First-principles data

1. In3Ga5Se4S4 (P1), neutral Se vacancy (site 1 of 4), 32-atom cell, from the pure elements: r²SCAN+D3(BJ) E$_{f}$ 2.29 eV
2. Cs2SrMgBi2 (P-4m2), neutral Sr-on-Cs antisite, 24-atom cell, from the pure elements: AM05 (remark: doubtful: it includes the strain energy of another functional's geometry) E$_{f}$ 0.40 eV
3. V$_{2}$NiCu (P4/mmm, #123), neutral vanadium antisite on the nickel site, 36-atom supercell, elemental reference states: hybrid DFT (HSE06) (remark: doubtful: it includes the strain energy of another functional's geometry) E$_{f}$ 1.06 eV
4. Ba$_{2}$SrB$_{2}$O$_{6}$ (C2/m, #12), neutral strontium antisite on the barium site, 33-atom supercell, elemental reference states: r²SCAN+rVV10 E$_{f}$ 0.18 eV